Simulation summary

At the GGA-PBE level, WHfO5 (Cc, no. 9) shows a density ρ of 8.245 g cm⁻³, a mean distance to the closest neighbouring atom of 1.867 Å, a cell length a of 13.13 Å, a unit cell dimension b of 4.943 Å, a lattice parameter c of 5.686 Å and a β (conventional cell) of 105.1 degrees.

According to GGA-PBE, perovskite CoSrO3 (collinear AFM, moments changing sign from one (111) plane to the next) has a density ρ of 5.656 g cm⁻³ and a mean distance to the closest neighbouring atom of 2.085 Å. Experiment gives CoSrO3 (perovskite, Pm-3m) a density of 5.605 g/cm³ (from unit-cell volume).

According to r²SCAN, Ruddlesden-Popper HfSr2O4 (I4/mmm, no. 139) has a density ρ of 6.535 g cm⁻³, a mean distance to the closest neighbouring atom of 2.160 Å, a cell length a of 4.078 Å, a lattice parameter c of 12.76 Å and an average distance from the Hf site to its 6 nearest neighbors of 2.055 Å.

At the GGA-PBE level, Mg2YVO6 (Cc) shows a density ρ of 3.715 g cm⁻³, a mean distance to the closest neighbouring atom of 1.913 Å, a cell length a of 11.20 Å, a unit cell dimension b of 8.244 Å, a lattice parameter c of 5.914 Å and a β (conventional cell) of 111.3 degrees.